HSE06 gives ScTi4In5 (P4/mmm) a calculated band gap of 0.00 eV. PBEsol gives ScAl4As3Se3 (Pmm2) a bulk modulus of 42 GPa. TM predicts that a neutral vacancy on the vanadium sublattice in TaNb4VC3 (P1) (36-site supercell) has a DOS near EF (about ±0.4 eV) of 0.528 states/eV per atom. r²SCAN+rVV10 gives a neutral vacancy on the vanadium sublattice in MgVRu2 (P4/mmm) (32-site supercell) a DOS near EF (about ±0.4 eV) of 0.791 states/eV per atom. HSE06 predicts that a (001)-oriented surface of Ti3VC3 (Cmcm) (10.8-Å-thick slab) has a vacuum work function of 3.90 eV. r2SCAN gives Ga3Al2As2P3 (F222) a calculated band gap of 1.70 eV. MACE-MPA-0 (machine-learned potential) predicts that a Hf substitutional on Sc (site 2 of 2) in Sc3S4 (Cmmm) (on 1 of 12 sublattice sites) has an energy of substitution of 1.18 eV. r²SCAN+D3(BJ)-ATM predicts that the (010) surface of AgInTiS3 (Cmcm) (7.6 Å film) has a surface energy σ of 0.58 J/m². MACE-MPA-0 (machine-learned potential) gives SrSm2Al2O7 (I4/mmm) a ΔHf of -3.36 eV per atom. r2SCAN gives a Cu substitutional on Li (13-fold site) in Li2Sb (P31c) (on 1 of 36 sublattice sites) a lattice parameter along the a axis of 7.903 Å, a unit cell dimension c of 6.540 Å, an average distance from the dopant site to its 13 nearest neighbors of 3.029 Å and a volume change per atom of -0.844 %. PBEsol gives Hf2Ru6C (Fm-3m) a bulk modulus of 276 GPa. M11-L gives Nb4O5 (P42/nmc) a DOS near EF (about ±0.4 eV) of 0.350 states/eV per atom. r2SCAN gives a (110)-oriented surface of Ta2SnO6 (C2/m) (14.1-Å-thick slab) an E_vac − E_VBM of 5.62 eV. PBEsol gives Hg2SnGeAsP3 (P1) a ΔHf of 0.02 eV per atom. r²SCAN+SOC predicts that a Zr substitutional on Ti (11-fold site) in Ti2Si3 (Fmmm) (on 1 of 12 sublattice sites) has a DOS near EF (about ±0.4 eV) of 0.320 states/eV per atom. HSE06 predicts that a (11-20)-oriented surface of La2CoRhO6 (R-3) (5.6-Å-thick slab) (remark: doubtful: it includes the strain energy of another functional's geometry) has a surface energy σ of 1.04 J/m².